## ZrSi2 (Cmcm), (001) surface, 3.7 Å film
AM05 results
work function φ: 4.0 eV
experimental value: ZrSi2 (Cmcm): work function 3.95 eV

## Al1 B2 P3 (#36), point defect Ge_Al, 1 in 12
r2SCAN meta-GGA results
remark: doubtful: it includes the strain energy of another functional's geometry
energy of substitution: 1.9 eV

## V (#229)
DFT (PBEsol) results
lattice parameter a: 2.957 Å
D_calc: 6.542 g/cm^3
avg. NN distance rNN: 2.561 Å
shortest interatomic distance: 2.561 Å
experimental value: a = 3.039 Å (bcc), density 5.96 g/cm³ (cubic)

## Mo1 Ta1 W1 (#42)
DFT (PBEsol) results
lattice parameter a: 3.175 Å
b: 4.538 Å
length of lattice vector c: 13.41 Å
D_calc: 15.83 g/cm^3
avg. NN distance rNN: 2.713 Å
shortest interatomic distance: 2.688 Å

## ordered Ga₀.₆Al₀.₄P₀.₂As₀.₈ (#160)
PBE0 results
theoretical largest spacing between adjacent energy levels near the Fermi level: 2.558 eV
theoretical energy gap between occupied and unoccupied states: 2.558 eV

## Li2SiGeTa2O10 (C2)
DFT (PBEsol) results
remark: doubtful
hole conductivity effective mass (directional harmonic mean): 3.140 m_e

## C1 Ge3 Si4 (#160), point defect Sb_Si (site 2 of 2), under +3% of biaxial strain in the (111) plane, 1 in 16
MACE-MPA-0 (machine-learned potential) results
energy of substitution: 0.1 eV

## 4H-ZnS, point defect Au_Zn (site 1 of 2), 6.25% Au
PBE+D4 results
theoretical largest spacing between adjacent energy levels near the Fermi level: 1.644 eV
theoretical energy gap between occupied and unoccupied states: 0.000 eV
experimental value: undoped ZnS (4H, P63mc): band gap 3.85 eV